Calculated properties

Q: What does r²SCAN+U give for Mn2NbV3O12 [P1]?
A: The minimum V–O interatomic distance is 1.67 angstrom, the minimum Nb–O interatomic distance is 1.82 angstrom and the minimum Mn–O interatomic distance is 2.05 angstrom.

Q: What does r2SCAN give for FrNb(PO4)2 [#12]?
A: The hole effective mass along b is 2.1 m_0, the effective mass of holes at 8° to the ab-plane normal is 9.4 m_0 and the effective mass of holes at 8° to the a-axis is 17 m_0.

Task: estimate the r²SCAN+rVV10 result for Li2SnBr4 [C2/m].
Answer: electron effective mass along [010] 0.24 m_0, electron effective mass at 5° from the a axis 0.52 m_0 and conduction-band effective mass at 5° from the normal to the (001) plane 1.1 m_0

Task: estimate the r2SCAN result for FePt2 [#189].
Answer: minimum Fe–Pt interatomic distance 2.59 angstrom